DFT results

Crystal, Functional, Surface energy per unit area [J/m²]
(20-21)-oriented HP-SnPtLa surface, r2SCAN+rVV10, 1.2